First-principles data

non-crystalline In-Zn oxide of metal composition In:Zn = 1:2, Zn atom (bonded to 4 O at 1.99 to 2.04 Å) (the higher in coupling of 2 such), melt-quench model no. 5, without defects by LAK on r2SCAN geometries (remark: such values missed their lab check; a learned potential made the glass) -> ⁶⁷Zn NMR quadrupolar coupling parameter C_Q 17.8 MHz
non-crystalline Ga-Zn oxide of metal composition Ga:Zn = 1:5, Zn atom (bonded to 4 O; 3.75 Å from the defect) at an O vacancy holding one H (charge -1; as H on metal; the missing O was bonded to 4 Zn; nearest metals Zn at 1.6 Å, Zn at 1.7 Å, Zn at 1.7 Å, Zn at 2.2 Å and Zn at 3.5 Å) by HSE06 on r2SCAN geometries (remark: such values missed their lab check; a learned potential made the glass; metals trap two of the electrons, and in HSE06 such forms are almost never as stable as charge +1) -> ⁶⁷Zn NMR quadrupolar coupling parameter C_Q 20.5 MHz